Simulation summary

Compound, Space group, Case, Method, Remark, Result
MoAs2, No. 205, -, GGA-PBEsol, -, density of states N(E) averaged over approximately E_F ± 0.4 eV 0.875 states/eV per atom; spin polarization P close to the Fermi level 23.41 %; highest spin moment of any atom 1.737 μ_B; ΔE relative to C2/m 700.3 meV per atom
Ca8Pd3Au, No. 89, -, r2SCAN+D3(BJ)-ATM, -, density of states N(E) averaged over approximately E_F ± 0.4 eV 0.575 states/eV per atom
Pd2Au8InSn, No. 2, -, HSEsol, -, density of states N(E) averaged over approximately E_F ± 0.4 eV 0.258 states/eV per atom; energy relative to the composition-weighted average of PdAu4In and PdAu4Sn in their C2/m forms -0.754 meV per atom
YSc5N4, No. 12, -, GGA-PBEsol, -, density of states N(E) averaged over approximately E_F ± 0.4 eV 0.364 states/eV per atom; G_VRH 76.01 GPa; Hill-averaged Young's modulus 189.2 GPa; highest phonon frequency at q = 0 for the cell used in the calculation 562.0 cm⁻¹; energy relative to the composition-weighted average of Sc3N2 and Y3N2 in their P-3m1 forms 33.70 meV per atom; Poisson's ratio (Voigt–Reuss–Hill average) 0.244
ordered Hf0.5Ti0.5VGe, No. 107, -, r2SCAN+rVV10, -, density of states N(E) averaged over approximately E_F ± 0.4 eV 0.534 states/eV per atom
ordered W0.75Mo1.25Ta, No. 44, -, SG4, -, density of states N(E) averaged over approximately E_F ± 0.4 eV 0.501 states/eV per atom; energy relative to the composition-weighted average of WMo3 and WTa3 in their Fm-3m forms -96.36 meV per atom
Mg2NbO3, No. 12, at the lattice parameters of Mg2VO3, HSE12, "doubtful: a missing or small moment may come from starting with too little spin, or none", density of states N(E) averaged over approximately E_F ± 0.4 eV 0.132 states/eV per atom
V6Mo3Mn2Cr, No. 65, -, vdW-DF-C09, -, density of states N(E) averaged over approximately E_F ± 0.4 eV 0.694 states/eV per atom
CuAg2, No. 69, -, LDA (VWN), "doubtful: the cells may differ in a second way, such as a distortion that only some of them made, so their differences needn't come from the stated change", density of states N(E) averaged over approximately E_F ± 0.4 eV 0.277 states/eV per atom
LuPd2Au, C2/m, -, vdW-DF2, -, density of states N(E) averaged over approximately E_F ± 0.4 eV 0.233 states/eV per atom
RuC2, No. 71, -, HSE, -, density of states N(E) averaged over approximately E_F ± 0.4 eV 0.120 states/eV per atom; G_VRH 189.0 GPa; Hill-averaged Young's modulus 463.6 GPa; highest phonon frequency at q = 0 for the cell used in the calculation 1409 cm⁻¹; Poisson's ratio (Voigt–Reuss–Hill average) 0.227; longitudinal acoustic velocity (polycrystalline average) 8.364 km s⁻¹
NbVC, No. 122, -, r2SCAN+SOC, -, density of states N(E) averaged over approximately E_F ± 0.4 eV 0.640 states/eV per atom